First-principles data

## AgScS2 (space group I-42d)
HSE results
calculated band gap Eg: 2.8 eV

## HgCd3Zn2Te2Se4 (space group P-4m2)
G0W0 from r2SCAN (with r2SCAN's spin-orbit coupling added) results
calculated ΔEg (direct minus fundamental, SOC-corrected G0W0): 0.00 eV

## Na15SrO(CN2)7(OH) (space group Cm)
r2SCAN+rVV10 results
net spin moment: 0.0 μB per atom

## Pd2Te3 (space group R-3c)
r²SCAN results
bulk modulus B: 81 GPa

## CaLa2Cu2Be4 (space group Cmmm)
r²SCAN results
rigidity modulus: 19 GPa
Young modulus: 52 GPa

## NaTi2O4 (space group Fd-3m)
r²SCAN results
bulk modulus B: 148 GPa

## Ti9Ta3Pd16 (space group P4/mmm)
r²SCAN results
volume: 16 Å³/atom

## ZrZnGa2 (space group P42/mmc), (113)-oriented surface
r²SCAN results
electron work function: 4.2 eV

## La6NiCu2Ge3 (space group P21/m)
r²SCAN results
calculated band gap Eg: 0.0 eV

## Ir5Si11 (space group Im-3m)
r²SCAN results
formation enthalpy: -0.5 eV per atom

## KAgSe (space group P63/mmc)
r2SCAN+rVV10 results
net spin moment: 0.0 μB per atom

## Nb3Sn2B4 (space group Cmmm)
r²SCAN results
volume: 14 Å³/atom

## pseudobrookite Ga2TiO5
the study of doping limits (r2SCAN, against HSE06's band edges) results
n-type doping limit (E_CBM − EF): 0.64 eV
p-type doping limit relative to the valence band maximum: 2.46 eV

## Sr8Ca8Y7Ru8O45(BO3) (space group P1)
r²SCAN results
rigidity modulus: 66 GPa
Young modulus: 170 GPa

## HfGeSe (space group P4/nmm)
r2SCAN+rVV10 results
formation enthalpy: -1.1 eV per atom

## Y3Bi5O12 (space group I-43m), element: O, temperature: 1200, vacancies: 2
PET-MAD corrected by r2SCAN, by classical dynamics results
remark: from a line fitted to a curved Arrhenius plot
activation energy of oxygen self-diffusion with 2% vacancies on the oxygen sublattice from molecular dynamics with a DFT-corrected interatomic potential: 1.58 eV